Simulation summary

Heusler YAu2In (space group Fm-3m), (110) surface, 7.3 Å film
functional: DFT-HSE06
work function: 3.87 eV

Ga2NTi6 (space group P4/mmm), neutral Ga-on-Ti antisite defect (14-fold site), supercell size: 36 atoms
functional: HISS
density of states within about 0.4 eV of the Fermi level: 0.633 states/eV per atom

Co4MgTi3 (space group R-3m)
functional: DFT-PBEsol
density of states within about 0.4 eV of the Fermi level: 0.759 states/eV per atom
spin polarisation near the Fermi level: 20.82 %
largest spin moment on one atom: 0.620 μB

NbSn2 (space group I4/mmm), (001) surface, 13.9 Å film
functional: DFT-r2SCAN
mean distance to the nearest neighbour: 2.938 Å
distance between the film's outermost nuclei: 12.08 Å
shortest distance between two atoms: 2.904 Å

As4Ga4InP (space group R3m)
functional: r2SCAN+D3(BJ)-ATM
hole mass (harmonic mean over directions): 0.145 m_e

wurtzite-derived Mg2N3Sb
functional: vdW-DF3-opt2
computed smallest direct gap: 1.565 eV

CoAl6Si2 (space group P31m), neutral Si vacancy, 27-atom cell
functional: DFT-r2SCAN
density of states within about 0.4 eV of the Fermi level: 0.307 states/eV per atom

V5Si (space group Cmmm), (010) surface, 12.2 Å film
functional: DFT-HSE06
remark: doubtful: it includes the strain energy of another functional's geometry
surface energy: 3.20 J/m²

C5Ti8 (space group R-3m)
functional: PBEsol+DMFT
largest lasting moment of a d shell in the paramagnet: 0.112 μB
largest instantaneous moment of a d shell: 1.558 μB

Pt7Cu (space group Fm-3m), Pb substituting for Cu, 1 in 4
functional: DFT-r2SCAN
density of states within about 0.4 eV of the Fermi level: 1.073 states/eV per atom

MgCd2Hg2Te5 (space group Cm), Ga substituting for Hg (site 1 of 2), 1 in 6
functional: r2SCAN+D3(BJ)-ATM
remark: doubtful
substitution energy: 0.26 eV

MoS2TaTe2, freestanding sheet
functional: DFT-r2SCAN
lattice constant a: 3.464 Å
lattice constant b: 6.004 Å
height between the outermost atoms: 3.340 Å

C2HfNb2 (space group C2/m), Nb-site Mo, 1 out of 14
functional: r2SCAN+rVV10+SOC
density of states within about 0.4 eV of the Fermi level: 0.297 states/eV per atom

ScTi15Ni8 (space group R-3m)
functional: SG4
density of states within about 0.4 eV of the Fermi level: 1.397 states/eV per atom

CaFeGe2Mn(100) surface (space group I-4m2), film 3.9 angstroms in thickness
functional: HSE12s
density of states within about 0.2 eV of the Fermi level: 0.333 states/eV per atom
spin polarisation near the Fermi level: 2.89 %
largest spin moment on one atom: 4.098 μB

MgZn3W4O16 (space group C2)
functional: DFT-HSE06
energy of mixing from ZnWO4 and MgWO4 in the P2/c structure: -0.202 meV/atom